First-principles data

Zn2SiO4-III (Pnma) by evGW0 => calculated band gap 6.20 eV [measured: Zn2SiO4 (willemite, R-3): band gap 5.4 eV]
FeCu8Y3Sr6O22 (#10) by r2SCAN+U => mass per unit volume 5.78 g/cm3, E_hull (compound itself excluded from the hull) 33 meV per atom, DOS at EF 0.03 per eV per atom